First-principles data

Crystal & Space group & Theory & Remark & Bulk modulus [GPa] \\
\hline
K$_2$BaSrSb$_2$ & P$\bar{4}$m2 & SevenNet-l3i5 (machine-learned potential) & - & 18 \\
Hg$_4$S$_2$SeTe & P$\bar{4}$m2 & PBEsol & - & 52 \\
NiZnGa & Amm2 & PET-OMat-S (machine-learned potential) & - & 101 \\
Hf$_2$MoAu & P4/mmm & HSEsol & - & 166 \\
CaNiLiGa & R3m & HSE06 & - & 47 \\
YGaAl$_3$N$_5$ & Imm2 & PET-OMat-S (machine-learned potential) & doubtful: the cell is unstable against strain in DFT & 163 \\
Cu$_2$SiS$_3$ & Imm2 & HSEsol & - & 91 \\
Sc$_3$Pt$_2$Al & Immm & MACE-MPA-0 (machine-learned potential) & - & 107 \\
CaSiF6 (calcium hexafluorosilicate) & Fm-3m, cubic & AM05 & - & 65 \\
K$_3$BrCl$_2$F$_6$ & C2/m & r2SCAN & - & 16 \\
InAlBi$_2$ & I$\bar{4}$2d & PET-MAD-S 1.6 (machine-learned potential) & - & 41 \\
ZnV4GaC2 & P-6m2 & PET-OMAD-S (machine-learned potential) & - & 163 \\
In$_2$Ga$_5$P$_7$ & I$\bar{4}$m2 & PET-OMAD-S (machine-learned potential) & - & 74 \\
Au$_3$TlTiS$_4$ & P$\bar{4}$3m & PBEsol & - & 56 \\
LaIr$_2$Ga$_2$ & I4/mmm & MACE-MPA-0 (machine-learned potential) & - & 106 \\
Cs$_2$PuBr$_3$Cl$_3$ & P1 & PBEsol & - & 12 \\